the reaction CHCCHC* → CCHC* + CH* on Ir(111); harmonic transition-state theory on optB88-vdW//rev-vdW-DF2 (remark: the same calculation in rev-vdW-DF2 missed its lab check on barriers; a much lower path may exist); log10(kf/s⁻¹) at 200 °C -0.5; log10(kf/s⁻¹) at 300 °C 1.9; log10(kf/s⁻¹) at 400 °C 3.5; log₁₀(k_−1/s⁻¹), reverse step, per site with θ = 1 for each reacting adsorbate, T = 300 °C 1.4
CHOH* → CH* + OH* on Si-terminated PtSi(011) (b < a < c); harmonic transition-state theory on r2SCAN+rVV10//rev-vdW-DF2 (remark: the same calculation in rev-vdW-DF2 missed its lab check on barriers); log10(kf/s⁻¹) at 200 °C 5.1; log10(kf/s⁻¹) at 300 °C 6.3; log10(kf/s⁻¹) at 400 °C 7.2
reaction SiHBr* → SiH* + Br* on Si-terminated ZrSi2(021) (axes c < a < b); harmonic transition-state theory on rev-vdW-DF2 (remark: this method missed its lab check on barriers); log10(kf/s⁻¹) at 200 °C 10.3; log10(kf/s⁻¹) at 300 °C 10.6; log10(kf/s⁻¹) at 400 °C 10.9; log₁₀(k_−1/s⁻¹), reverse step, per site with θ = 1 for each reacting adsorbate, T = 300 °C 3.1
the reaction RhCl(PF3)2* + AlH3* → Rh(PF3)2* + AlH3Cl* on Rh(111); harmonic transition-state theory on optB88-vdW//rev-vdW-DF2 (remark: the same calculation in rev-vdW-DF2 missed its lab check on barriers); log10(kf/s⁻¹) at 200 °C, per site at unit coverages 8.9; log10(kf/s⁻¹) at 300 °C, per site at unit coverages 9.5; log10(kf/s⁻¹) at 400 °C, per site at unit coverages 10.0; log₁₀(k_−1/s⁻¹), reverse step, per site with θ = 1 for each reacting adsorbate, T = 300 °C 3.0